Relaxed structures from a DFT study of Mn substituting for Ru at the Σ5 (210)[001] symmetric tilt grain boundary in CsCl-type RuAl

They can include metastable forms and reference structures, such as a clean host or a free molecule. Learned potentials proposed many of the starting structures, and made any amorphous part.

A periodic cell (Al102MnRu101, net moment 3 μB), relaxed in r2SCAN with the first 36 atoms held:
204
Lattice="8.9491 0 0 0 13.3405 0 0 0 23.1187" pbc="T T T"
Al 1.492 8.792 0.239
Al 4.475 8.792 0.239
Al 7.458 8.792 0.239
Ru 0 10.866 0.193
Ru 2.983 10.866 0.193
Ru 5.966 10.866 0.193
Al 1.492 2.019 0.323
Al 4.475 2.019 0.323
Al 7.458 2.019 0.323
Ru 0 4.009 0.529
Ru 2.983 4.009 0.529
Ru 5.966 4.009 0.529
Al 1.492 5.805 1.626
Al 4.475 5.805 1.626
Al 7.458 5.805 1.626
Al 1.492 12.457 1.63
Al 4.475 12.457 1.63
Al 7.458 12.457 1.63
Ru 0 7.885 1.984
Ru 2.983 7.885 1.984
Ru 5.966 7.885 1.984
Al 1.492 3.628 21.249
Al 4.475 3.628 21.249
Al 7.458 3.628 21.249
Ru 0 8.159 21.508
Ru 2.983 8.159 21.508
Ru 5.966 8.159 21.508
Ru 0 1.497 21.608
Ru 2.983 1.497 21.608
Ru 5.966 1.497 21.608
Al 1.492 12.789 22.153
Al 4.475 12.789 22.153
Al 7.458 12.789 22.153
Ru 1.492 6.187 22.344
Ru 4.475 6.187 22.344
Ru 7.458 6.187 22.344
Ru 0.001 1.17 2.054
Ru 2.983 1.17 2.054
Ru 5.966 1.17 2.054
Al 1.492 3.222 2.715
Al 4.475 3.222 2.716
Al 7.458 3.222 2.715
Al 1.492 9.86 2.739
Al 4.476 9.857 2.746
Al 7.457 9.857 2.746
Ru 0.001 5.172 3.469
Ru 2.983 5.172 3.469
Ru 5.966 5.173 3.47
Ru 0 11.799 3.46
Ru 2.984 11.798 3.46
Ru 5.966 11.8 3.461
Al 1.492 0.498 4.094
Al 4.474 0.498 4.094
Al 7.459 0.498 4.094
Al 1.492 7.204 4.064
Al 4.473 7.204 4.068
Al 7.46 7.204 4.068
Ru 0.001 2.497 4.71
Ru 2.983 2.497 4.71
Ru 5.967 2.496 4.709
Ru 0.006 9.171 4.73
Ru 2.978 9.17 4.73
Ru 5.966 9.168 4.735
Al 1.492 4.468 5.458
Al 4.472 4.47 5.455
Al 7.461 4.47 5.455
Al 1.492 11.121 5.512
Al 4.477 11.118 5.511
Al 7.456 11.118 5.511
Ru 0.009 6.512 6.067
Ru 2.975 6.511 6.067
Ru 5.966 6.514 6.072
Ru 0 13.145 6.075
Ru 2.984 13.145 6.074
Ru 5.966 13.142 6.076
Al 1.492 1.826 6.704
Al 4.472 1.827 6.705
Al 7.461 1.827 6.705
Al 1.492 8.507 6.744
Al 4.447 8.5 6.715
Al 7.485 8.499 6.715
Ru 0.005 3.806 7.444
Ru 2.978 3.806 7.444
Ru 5.966 3.803 7.438
Ru 2.99 10.436 7.526
Ru 5.967 10.396 7.544
Ru 8.942 10.435 7.526
Al 1.492 5.848 8.015
Al 4.455 5.823 7.98
Al 7.477 5.824 7.98
Al 1.492 12.485 8.035
Al 4.481 12.489 8.038
Al 7.452 12.489 8.038
Ru 0.004 1.162 8.726
Ru 2.979 1.162 8.726
Ru 5.966 1.173 8.727
Ru 5.966 7.79 8.781
Ru 3.01 7.806 8.853
Ru 8.923 7.807 8.853
Al 1.492 3.085 9.466
Al 4.445 3.072 9.46
Al 7.488 3.072 9.46
Al 1.492 9.75 9.587
Al 4.484 9.727 9.66
Al 7.448 9.727 9.66
Ru 5.967 5.112 9.924
Ru 2.988 5.176 9.988
Ru 8.945 5.176 9.988
Ru -0.001 11.842 10.052
Ru 2.984 11.842 10.052
Ru 5.966 11.843 10.054
Al 1.492 0.538 10.598
Al 4.475 0.541 10.592
Al 7.459 0.541 10.592
Ru 4.615 7.117 10.793
Ru 7.317 7.116 10.793
Mn 1.492 7.157 10.768
Ru 2.984 2.44 11.756
Ru 8.947 2.439 11.757
Ru 5.966 2.451 11.752
Al 1.492 4.496 11.806
Al 4.481 4.514 11.8
Al 7.452 4.514 11.8
Al 1.492 11.266 11.869
Al 4.467 11.293 11.879
Al 7.465 11.293 11.879
Ru 0.003 9.243 11.951
Ru 2.981 9.243 11.952
Ru 5.966 9.314 12.075
Al 1.491 0.859 13.192
Al 4.474 0.858 13.19
Al 7.457 0.858 13.19
Al 1.492 7.531 13.222
Al 4.474 7.533 13.185
Al 7.459 7.533 13.185
Ru 0 5.45 13.53
Ru 2.983 5.45 13.53
Ru 5.966 5.461 13.523
Ru 0.007 12.141 13.604
Ru 2.976 12.141 13.603
Ru 5.966 12.15 13.601
Al 1.492 3.463 14.298
Al 4.477 3.464 14.295
Al 7.455 3.464 14.295
Al 1.492 10.106 14.276
Al 4.483 10.109 14.272
Al 7.449 10.109 14.272
Ru 2.983 1.524 15.022
Ru 5.966 1.526 15.02
Ru 8.948 1.525 15.022
Ru 2.988 8.17 15.024
Ru 5.966 8.166 15.024
Ru 8.944 8.17 15.024
Al 1.492 6.128 15.616
Al 4.476 6.128 15.612
Al 7.457 6.128 15.612
Al 1.491 12.832 15.657
Al 4.475 12.831 15.652
Al 7.457 12.831 15.652
Ru 0.001 4.162 16.275
Ru 2.984 4.162 16.276
Ru 5.966 4.163 16.275
Ru 2.985 10.84 16.262
Ru 5.966 10.841 16.268
Ru 8.947 10.84 16.262
Al 1.492 8.875 17.011
Al 4.477 8.874 17.014
Al 7.456 8.874 17.014
Al 1.492 2.222 17.079
Al 4.475 2.223 17.079
Al 7.458 2.223 17.079
Ru 2.984 0.199 17.637
Ru 5.966 0.2 17.636
Ru 8.948 0.199 17.637
Ru 0 6.83 17.608
Ru 2.984 6.829 17.608
Ru 5.967 6.826 17.609
Al 1.492 4.84 18.258
Al 4.474 4.839 18.258
Al 7.46 4.839 18.258
Al 1.492 11.515 18.256
Al 4.474 11.516 18.259
Al 7.459 11.516 18.259
Ru 0.001 9.54 18.999
Ru 2.983 9.54 18.999
Ru 5.967 9.54 19.001
Ru 0.001 2.937 19.109
Ru 2.983 2.937 19.109
Ru 5.967 2.938 19.11
Al 1.492 7.513 19.524
Al 4.475 7.514 19.525
Al 7.458 7.514 19.525
Al 1.492 0.856 19.596
Al 4.475 0.856 19.596
Al 7.458 0.856 19.596
Ru 0.001 12.171 20.285
Ru 2.983 12.171 20.285
Ru 5.966 12.171 20.285
Ru 0 5.551 20.362
Ru 2.984 5.551 20.362
Ru 5.966 5.55 20.363
Al 1.492 10.256 21.022
Al 4.474 10.256 21.022
Al 7.458 10.256 21.023

A periodic cell (Al102MnRu101, net moment 2.7 μB), relaxed in r2SCAN with the first 36 atoms held:
204
Lattice="8.9491 0 0 0 13.3405 0 0 0 23.1187" pbc="T T T"
Al 1.492 8.792 0.239
Al 4.475 8.792 0.239
Al 7.458 8.792 0.239
Ru 0 10.866 0.193
Ru 2.983 10.866 0.193
Ru 5.966 10.866 0.193
Al 1.492 2.019 0.323
Al 4.475 2.019 0.323
Al 7.458 2.019 0.323
Ru 0 4.009 0.529
Ru 2.983 4.009 0.529
Ru 5.966 4.009 0.529
Al 1.492 5.805 1.626
Al 4.475 5.805 1.626
Al 7.458 5.805 1.626
Al 1.492 12.457 1.63
Al 4.475 12.457 1.63
Al 7.458 12.457 1.63
Ru 0 7.885 1.984
Ru 2.983 7.885 1.984
Ru 5.966 7.885 1.984
Al 1.492 3.628 21.249
Al 4.475 3.628 21.249
Al 7.458 3.628 21.249
Ru 0 8.159 21.508
Ru 2.983 8.159 21.508
Ru 5.966 8.159 21.508
Ru 0 1.497 21.608
Ru 2.983 1.497 21.608
Ru 5.966 1.497 21.608
Al 1.492 12.789 22.153
Al 4.475 12.789 22.153
Al 7.458 12.789 22.153
Ru 1.492 6.187 22.344
Ru 4.475 6.187 22.344
Ru 7.458 6.187 22.344
Ru 0 1.168 2.052
Ru 2.984 1.168 2.054
Ru 5.966 1.168 2.054
Al 1.49 3.22 2.715
Al 4.475 3.219 2.715
Al 7.46 3.22 2.715
Al 1.488 9.865 2.731
Al 4.475 9.873 2.712
Al 7.461 9.865 2.731
Ru 0.001 5.171 3.469
Ru 2.982 5.166 3.463
Ru 5.969 5.167 3.463
Ru 0 11.801 3.462
Ru 2.983 11.801 3.463
Ru 5.967 11.801 3.462
Al 1.49 0.492 4.098
Al 4.475 0.492 4.1
Al 7.46 0.492 4.098
Al 1.492 7.201 4.063
Al 4.475 7.199 4.054
Al 7.457 7.201 4.063
Ru 0 2.489 4.707
Ru 2.982 2.489 4.707
Ru 5.968 2.489 4.707
Ru 0.001 9.169 4.718
Ru 2.994 9.179 4.7
Ru 5.956 9.179 4.7
Al 4.475 4.459 5.441
Al 1.49 4.46 5.451
Al 7.459 4.46 5.451
Al 1.49 11.109 5.522
Al 4.475 11.119 5.523
Al 7.46 11.109 5.522
Ru 2.989 6.506 6.049
Ru 5.96 6.506 6.049
Ru 0 6.526 6.106
Ru 0 13.129 6.087
Ru 2.978 13.132 6.084
Ru 5.972 13.132 6.084
Al 1.533 8.512 6.644
Al 7.416 8.512 6.644
Al 1.49 1.816 6.702
Al 4.475 1.801 6.693
Al 7.46 1.816 6.702
Al 4.475 8.5 6.688
Ru 0 3.787 7.438
Ru 3 3.782 7.434
Ru 5.949 3.782 7.435
Ru 0 10.339 7.59
Ru 2.984 10.402 7.551
Ru 5.965 10.403 7.551
Al 1.539 5.758 7.953
Al 4.475 5.818 7.975
Al 7.411 5.758 7.952
Al 1.489 12.477 8.049
Al 4.475 12.486 8.044
Al 7.461 12.477 8.049
Ru 0 1.172 8.734
Ru 2.985 1.178 8.73
Ru 5.965 1.178 8.73
Mn 0 7.793 8.703
Ru 2.968 7.798 8.786
Ru 5.981 7.798 8.786
Al 1.499 3.101 9.461
Al 4.475 3.118 9.476
Al 7.45 3.101 9.462
Al 4.475 9.737 9.681
Al 1.527 9.76 9.701
Al 7.423 9.761 9.701
Ru 0.001 5.215 9.926
Ru 2.972 5.224 9.971
Ru 5.978 5.224 9.97
Ru 0 11.846 10.063
Ru 2.987 11.864 10.065
Ru 5.962 11.864 10.065
Al 1.493 0.567 10.598
Al 4.475 0.578 10.6
Al 7.456 0.567 10.598
Ru 1.372 7.257 10.727
Ru 7.577 7.257 10.727
Ru 4.473 7.205 10.77
Ru -0.001 2.482 11.76
Ru 2.981 2.494 11.771
Ru 5.967 2.494 11.771
Al 1.482 4.571 11.798
Al 4.475 4.573 11.802
Al 7.467 4.571 11.798
Al 1.49 11.335 11.897
Al 4.474 11.332 11.896
Al 7.459 11.335 11.897
Ru 0 9.304 12.082
Ru 2.98 9.344 12.099
Ru 5.969 9.344 12.1
Al 1.489 0.88 13.194
Al 4.474 0.879 13.195
Al 7.459 0.879 13.194
Al 1.518 7.518 13.171
Al 4.475 7.527 13.179
Al 7.432 7.518 13.171
Ru 0 5.467 13.543
Ru 2.986 5.444 13.558
Ru 5.963 5.444 13.558
Ru 0 12.169 13.627
Ru 2.982 12.172 13.624
Ru 5.966 12.172 13.624
Al 1.49 3.473 14.286
Al 4.475 3.466 14.287
Al 7.459 3.472 14.286
Al 1.496 10.118 14.284
Al 4.474 10.118 14.277
Al 7.453 10.117 14.284
Ru -0.001 1.54 15.028
Ru 2.981 1.54 15.027
Ru 5.966 1.54 15.027
Ru 0 8.169 15.008
Ru 2.984 8.168 15.022
Ru 5.965 8.168 15.022
Al 1.492 6.14 15.62
Al 4.475 6.137 15.624
Al 7.458 6.14 15.62
Al 1.493 12.845 15.664
Al 4.474 12.845 15.663
Al 7.456 12.846 15.664
Ru 0 4.169 16.276
Ru 2.983 4.166 16.28
Ru 5.967 4.166 16.28
Ru 0 10.846 16.268
Ru 2.984 10.846 16.271
Ru 5.965 10.846 16.271
Al 1.49 8.875 17.004
Al 4.475 8.875 17.009
Al 7.46 8.875 17.004
Al 1.492 2.229 17.084
Al 4.475 2.229 17.084
Al 7.458 2.229 17.084
Ru 0 0.205 17.642
Ru 2.983 0.205 17.643
Ru 5.965 0.205 17.643
Ru 0 6.831 17.61
Ru 2.983 6.831 17.615
Ru 5.966 6.831 17.615
Al 1.492 4.842 18.259
Al 4.475 4.841 18.26
Al 7.458 4.842 18.259
Al 1.491 11.519 18.261
Al 4.475 11.519 18.263
Al 7.458 11.519 18.261
Ru 0 9.541 18.997
Ru 2.982 9.541 18.998
Ru 5.968 9.541 18.998
Ru 0.001 2.941 19.111
Ru 2.983 2.941 19.113
Ru 5.967 2.941 19.113
Al 1.491 7.517 19.526
Al 4.475 7.517 19.528
Al 7.459 7.517 19.526
Al 1.491 0.858 19.599
Al 4.475 0.858 19.6
Al 7.458 0.858 19.599
Ru 0 12.172 20.286
Ru 2.983 12.172 20.287
Ru 5.966 12.172 20.287
Ru 0 5.553 20.362
Ru 2.983 5.552 20.363
Ru 5.966 5.551 20.363
Al 1.491 10.255 21.02
Al 4.475 10.255 21.019
Al 7.458 10.255 21.02

A periodic cell (Al102MnRu101, net moment 3.3 μB), relaxed in r2SCAN with the first 36 atoms held:
204
Lattice="8.9491 0 0 0 13.3405 0 0 0 23.1187" pbc="T T T"
Al 1.492 8.792 0.239
Al 4.475 8.792 0.239
Al 7.458 8.792 0.239
Ru 0 10.866 0.193
Ru 2.983 10.866 0.193
Ru 5.966 10.866 0.193
Al 1.492 2.019 0.323
Al 4.475 2.019 0.323
Al 7.458 2.019 0.323
Ru 0 4.009 0.529
Ru 2.983 4.009 0.529
Ru 5.966 4.009 0.529
Al 1.492 5.805 1.626
Al 4.475 5.805 1.626
Al 7.458 5.805 1.626
Al 1.492 12.457 1.63
Al 4.475 12.457 1.63
Al 7.458 12.457 1.63
Ru 0 7.885 1.984
Ru 2.983 7.885 1.984
Ru 5.966 7.885 1.984
Al 1.492 3.628 21.249
Al 4.475 3.628 21.249
Al 7.458 3.628 21.249
Ru 0 8.159 21.508
Ru 2.983 8.159 21.508
Ru 5.966 8.159 21.508
Ru 0 1.497 21.608
Ru 2.983 1.497 21.608
Ru 5.966 1.497 21.608
Al 1.492 12.789 22.153
Al 4.475 12.789 22.153
Al 7.458 12.789 22.153
Ru 1.492 6.187 22.344
Ru 4.475 6.187 22.344
Ru 7.458 6.187 22.344
Ru 0 1.167 2.051
Ru 2.983 1.168 2.051
Ru 5.966 1.168 2.051
Al 1.492 3.221 2.712
Al 4.475 3.221 2.712
Al 7.458 3.221 2.712
Al 1.492 9.863 2.735
Al 4.475 9.863 2.735
Al 7.458 9.863 2.735
Ru 0 5.17 3.464
Ru 2.983 5.169 3.464
Ru 5.966 5.169 3.464
Ru 0 11.799 3.462
Ru 2.983 11.8 3.463
Ru 5.966 11.8 3.463
Al 1.492 0.495 4.094
Al 4.475 0.496 4.093
Al 7.458 0.495 4.093
Al 1.492 7.207 4.056
Al 4.475 7.207 4.055
Al 7.457 7.207 4.056
Ru 0 2.494 4.702
Ru 2.983 2.493 4.702
Ru 5.967 2.493 4.702
Ru 0.001 9.175 4.722
Ru 2.984 9.175 4.723
Ru 5.966 9.175 4.723
Al 1.492 4.465 5.446
Al 4.475 4.465 5.446
Al 7.457 4.465 5.446
Al 1.492 11.115 5.522
Al 4.475 11.115 5.522
Al 7.458 11.115 5.522
Ru 0 6.514 6.047
Ru 2.983 6.513 6.047
Ru 5.965 6.513 6.047
Ru 0.001 13.137 6.076
Ru 2.985 13.138 6.077
Ru 5.965 13.138 6.077
Al 1.492 1.824 6.695
Al 4.475 1.826 6.692
Al 7.457 1.824 6.695
Al 1.493 8.501 6.701
Al 4.475 8.501 6.702
Al 7.456 8.501 6.701
Ru 0 3.803 7.43
Ru 2.984 3.803 7.433
Ru 5.965 3.803 7.433
Ru 0 10.404 7.554
Ru 2.984 10.404 7.554
Ru 5.966 10.405 7.554
Al 1.493 5.832 7.957
Al 4.475 5.832 7.96
Al 7.456 5.831 7.957
Al 1.496 12.487 8.036
Al 4.475 12.484 8.043
Al 7.453 12.487 8.036
Ru 0 1.171 8.715
Ru 2.99 1.175 8.72
Ru 5.959 1.175 8.719
Ru 0 7.798 8.801
Ru 2.983 7.795 8.806
Ru 5.966 7.795 8.806
Al 1.491 3.091 9.447
Al 7.458 3.091 9.447
Al 4.475 3.093 9.456
Al 1.494 9.721 9.69
Al 4.475 9.721 9.689
Al 7.455 9.721 9.69
Ru 0.001 5.191 9.929
Ru 2.984 5.189 9.938
Ru 5.967 5.189 9.938
Ru 0 11.847 10.042
Ru 2.98 11.85 10.058
Ru 5.969 11.85 10.058
Al 1.499 0.558 10.57
Al 4.475 0.561 10.602
Al 7.451 0.558 10.571
Ru 1.486 7.159 10.783
Ru 4.475 7.157 10.787
Ru 7.462 7.159 10.783
Ru -0.001 2.463 11.704
Ru 2.979 2.488 11.781
Ru 5.969 2.488 11.782
Al 1.488 4.562 11.777
Al 4.475 4.558 11.786
Al 7.462 4.562 11.777
Al 1.475 11.34 11.893
Al 4.475 11.328 11.887
Al 7.474 11.34 11.893
Ru 0 9.34 12.093
Ru 2.976 9.347 12.089
Ru 5.972 9.347 12.089
Al 1.483 0.878 13.155
Al 4.474 0.882 13.21
Al 7.466 0.878 13.155
Al 1.491 7.539 13.184
Al 7.459 7.539 13.184
Al 4.474 7.557 13.182
Ru 0 5.445 13.534
Ru 2.99 5.473 13.526
Ru 5.96 5.474 13.525
Ru 2.981 12.175 13.612
Ru 5.968 12.175 13.612
Ru 0 12.228 13.651
Al 1.542 3.511 14.24
Al 7.407 3.511 14.241
Al 4.475 3.468 14.281
Al 1.495 10.119 14.28
Al 4.474 10.118 14.27
Al 7.454 10.119 14.28
Ru 2.909 1.537 15.014
Ru 6.039 1.538 15.014
Ru 0 8.163 15.022
Ru 2.98 8.166 15.026
Ru 5.969 8.167 15.026
Mn 0 1.528 15.182
Al 1.482 6.115 15.613
Al 4.475 6.138 15.613
Al 7.467 6.115 15.613
Al 1.549 12.768 15.674
Al 4.474 12.841 15.659
Al 7.4 12.768 15.673
Ru 0.001 4.043 16.226
Ru 2.987 4.166 16.269
Ru 5.963 4.166 16.269
Ru 0 10.842 16.269
Ru 3.001 10.82 16.279
Ru 5.948 10.82 16.279
Al 4.475 8.849 17.02
Al 1.488 8.866 17.011
Al 7.462 8.866 17.011
Al 4.475 2.225 17.081
Al 1.573 2.252 17.177
Al 7.376 2.252 17.177
Ru 0 0.244 17.562
Ru 2.986 0.197 17.642
Ru 5.964 0.197 17.642
Ru 0.001 6.806 17.603
Ru 2.976 6.823 17.61
Ru 5.974 6.823 17.61
Al 1.49 4.833 18.251
Al 4.475 4.847 18.251
Al 7.46 4.833 18.251
Al 1.49 11.519 18.26
Al 4.475 11.512 18.274
Al 7.46 11.519 18.26
Ru 0.001 9.539 18.996
Ru 2.981 9.536 19.001
Ru 5.969 9.536 19.001
Ru 0.001 2.937 19.114
Ru 3.001 2.946 19.137
Ru 5.949 2.946 19.138
Al 1.488 7.511 19.524
Al 4.475 7.511 19.523
Al 7.462 7.511 19.524
Al 1.488 0.85 19.599
Al 4.475 0.843 19.603
Al 7.461 0.85 19.599
Ru 0.001 12.172 20.279
Ru 2.981 12.167 20.291
Ru 5.97 12.167 20.291
Ru 0 5.551 20.362
Ru 2.982 5.551 20.363
Ru 5.968 5.551 20.363
Al 1.489 10.254 21.019
Al 4.475 10.255 21.021
Al 7.461 10.254 21.019

A periodic cell (Al102MnRu101, net moment 3.5 μB), relaxed in r2SCAN with the first 36 atoms held:
204
Lattice="8.9491 0 0 0 13.3405 0 0 0 23.1187" pbc="T T T"
Al 1.492 8.792 0.239
Al 4.475 8.792 0.239
Al 7.458 8.792 0.239
Ru 0 10.866 0.193
Ru 2.983 10.866 0.193
Ru 5.966 10.866 0.193
Al 1.492 2.019 0.323
Al 4.475 2.019 0.323
Al 7.458 2.019 0.323
Ru 0 4.009 0.529
Ru 2.983 4.009 0.529
Ru 5.966 4.009 0.529
Al 1.492 5.805 1.626
Al 4.475 5.805 1.626
Al 7.458 5.805 1.626
Al 1.492 12.457 1.63
Al 4.475 12.457 1.63
Al 7.458 12.457 1.63
Ru 0 7.885 1.984
Ru 2.983 7.885 1.984
Ru 5.966 7.885 1.984
Al 1.492 3.628 21.249
Al 4.475 3.628 21.249
Al 7.458 3.628 21.249
Ru 0 8.159 21.508
Ru 2.983 8.159 21.508
Ru 5.966 8.159 21.508
Ru 0 1.497 21.608
Ru 2.983 1.497 21.608
Ru 5.966 1.497 21.608
Al 1.492 12.789 22.153
Al 4.475 12.789 22.153
Al 7.458 12.789 22.153
Ru 1.492 6.187 22.344
Ru 4.475 6.187 22.344
Ru 7.458 6.187 22.344
Ru 2.983 1.165 2.05
Ru 5.967 1.165 2.05
Ru 0 1.163 2.05
Al 1.486 3.219 2.71
Al 4.475 3.231 2.687
Al 7.464 3.219 2.71
Al 1.488 9.859 2.739
Al 4.475 9.858 2.738
Al 7.462 9.859 2.739
Ru 0.001 5.165 3.465
Ru 2.982 5.165 3.465
Ru 5.968 5.165 3.465
Ru 0.001 11.799 3.468
Ru 2.981 11.79 3.455
Ru 5.969 11.79 3.455
Al 1.488 0.482 4.1
Al 4.475 0.474 4.09
Al 7.461 0.482 4.1
Al 1.489 7.195 4.061
Al 4.475 7.194 4.063
Al 7.46 7.195 4.061
Ru 0.001 2.48 4.7
Ru 3.003 2.489 4.674
Ru 5.947 2.489 4.674
Ru 0 9.162 4.725
Ru 2.982 9.161 4.72
Ru 5.969 9.161 4.721
Al 1.488 4.441 5.454
Al 7.461 4.441 5.455
Al 4.475 4.458 5.455
Al 1.488 11.107 5.514
Al 4.475 11.101 5.504
Al 7.461 11.108 5.514
Ru 0 6.481 6.06
Ru 2.974 6.49 6.054
Ru 5.975 6.49 6.054
Ru 2.987 13.122 6.077
Ru 5.963 13.122 6.077
Ru 0.001 13.163 6.163
Al 1.567 1.834 6.614
Al 7.383 1.834 6.614
Al 4.475 1.814 6.697
Al 1.487 8.477 6.7
Al 4.475 8.457 6.685
Al 7.462 8.477 6.7
Ru 2.984 3.788 7.444
Ru 5.965 3.787 7.444
Ru 0 3.671 7.483
Ru 0 10.389 7.546
Ru 3.004 10.362 7.535
Ru 5.946 10.362 7.535
Al 1.481 5.789 7.972
Al 4.475 5.813 7.966
Al 7.468 5.789 7.972
Al 1.558 12.384 8.02
Al 7.391 12.384 8.02
Al 4.475 12.47 8.042
Mn 0 1.122 8.605
Ru 2.914 1.158 8.729
Ru 6.035 1.158 8.729
Ru 0 7.773 8.809
Ru 2.979 7.779 8.805
Ru 5.97 7.779 8.805
Al 1.523 3.112 9.497
Al 4.475 3.072 9.454
Al 7.427 3.112 9.497
Al 1.489 9.722 9.662
Al 4.475 9.71 9.69
Al 7.46 9.722 9.662
Ru 0.001 5.165 9.963
Ru 2.99 5.188 9.958
Ru 5.96 5.189 9.958
Ru 0 11.929 10.017
Ru 2.982 11.834 10.057
Ru 5.967 11.834 10.057
Al 1.512 0.545 10.644
Al 4.475 0.542 10.573
Al 7.438 0.545 10.644
Ru 1.488 7.158 10.789
Ru 4.473 7.163 10.788
Ru 7.46 7.158 10.789
Ru 2.982 2.466 11.727
Ru 5.967 2.466 11.728
Ru -0.001 2.466 11.75
Al 4.475 4.543 11.807
Al 1.496 4.553 11.814
Al 7.454 4.554 11.814
Al 1.473 11.318 11.873
Al 4.475 11.319 11.886
Al 7.476 11.318 11.873
Ru 0 9.323 12.091
Ru 2.977 9.334 12.085
Ru 5.972 9.333 12.085
Al 1.496 0.902 13.213
Al 4.474 0.891 13.184
Al 7.453 0.902 13.213
Al 1.493 7.54 13.192
Al 4.475 7.545 13.19
Al 7.457 7.54 13.193
Ru 0 5.467 13.552
Ru 2.986 5.464 13.551
Ru 5.964 5.464 13.552
Ru 0 12.185 13.609
Ru 2.977 12.183 13.597
Ru 5.972 12.183 13.597
Al 1.49 3.492 14.317
Al 4.475 3.492 14.315
Al 7.459 3.492 14.316
Al 1.494 10.132 14.274
Al 4.475 10.133 14.274
Al 7.455 10.132 14.274
Ru 0 1.55 15.037
Ru 2.989 1.551 15.032
Ru 5.96 1.551 15.032
Ru 0 8.186 15.029
Ru 2.984 8.184 15.028
Ru 5.966 8.184 15.028
Al 1.492 6.148 15.624
Al 4.475 6.148 15.624
Al 7.458 6.148 15.623
Al 4.475 12.847 15.648
Al 1.495 12.851 15.655
Al 7.455 12.851 15.655
Ru 0 4.18 16.291
Ru 2.984 4.18 16.292
Ru 5.967 4.18 16.292
Ru 0 10.858 16.264
Ru 2.984 10.857 16.265
Ru 5.965 10.857 16.265
Al 1.492 8.888 17.012
Al 4.475 8.887 17.012
Al 7.458 8.888 17.012
Al 1.493 2.237 17.089
Al 4.475 2.238 17.091
Al 7.457 2.237 17.089
Ru 0 0.21 17.639
Ru 2.984 0.21 17.638
Ru 5.965 0.21 17.639
Ru 0.001 6.841 17.614
Ru 2.983 6.84 17.615
Ru 5.967 6.84 17.615
Al 1.492 4.85 18.268
Al 4.475 4.85 18.268
Al 7.458 4.85 18.268
Al 1.492 11.526 18.259
Al 4.475 11.526 18.259
Al 7.458 11.526 18.259
Ru 0.001 9.549 18.999
Ru 2.984 9.549 19
Ru 5.966 9.549 19
Ru 0.001 2.944 19.116
Ru 2.983 2.945 19.117
Ru 5.967 2.945 19.117
Al 1.492 7.523 19.527
Al 4.475 7.523 19.528
Al 7.458 7.523 19.528
Al 1.492 0.86 19.598
Al 4.475 0.86 19.598
Al 7.457 0.86 19.598
Ru 0 12.174 20.285
Ru 2.983 12.174 20.285
Ru 5.967 12.174 20.285
Ru 0 5.556 20.364
Ru 2.983 5.556 20.364
Ru 5.966 5.556 20.365
Al 1.492 10.257 21.023
Al 4.475 10.257 21.023
Al 7.458 10.257 21.023
